When unstrained Cu2O (Pn-3m) is measured, the highest zone-centre phonon is 79 meV, or 637 cm⁻¹ (Γ4- (Γ15-) mode). Within MACE-MPA-0 (machine-learned potential), cuprite cuprous oxide ((001)-plane biaxial strain: +1.2%) (remark: without LO-TO splitting) is found to have a highest zone-center phonon frequency of 594 cm-1. A sheet of Bi2Te3 (+1% biaxial strain in its plane) was studied in SevenNet-l3i5 (machine-learned potential) (remark: without LO-TO splitting), where its highest zone-center phonon frequency equals 137 cm-1. Within LDA, AlBNP in P3m1, #156 ((0001)-plane biaxial strain: +1%) (remark: without LO-TO splitting) is found to have a highest zone-center phonon frequency of 861 cm-1. In experiments on GeO2 (rutile, P42/mnm) at ambient pressure, the highest zone-centre phonon is 870 cm⁻¹ (single crystal, B2g, Raman). Within PBE, rutile germanium dioxide (pressure: 15 GPa) (remark: without LO-TO splitting) is found to have a highest zone-center phonon frequency of 867 cm-1. Within r²SCAN, B2 HgLi (remark: without LO-TO splitting) is found to have a highest zone-center phonon frequency of 261 cm-1. Within MACE-MPA-0 (machine-learned potential), Mg3Sb2P4 in P-43m (+3.6% biaxial strain in the (001) plane, other dimensions held) (remark: without LO-TO splitting) is found to have a highest zone-center phonon frequency of 234 cm-1. Within PET-MAD-S 1.6 (machine-learned potential), Zr<sub>3</sub>Mg<sub>2</sub>Ba<sub>3</sub>Sb<sub>10</sub> in Amm2, #38 (remark: without LO-TO splitting) is found to have a highest zone-center phonon frequency of 259 cm-1. Al<sub>2</sub>PAs in P-4m2, #115 (at the lattice parameters of Ga<sub>2</sub>PAs) was studied in PBEsol (remark: without LO-TO splitting), where its highest zone-center phonon frequency equals 421 cm-1.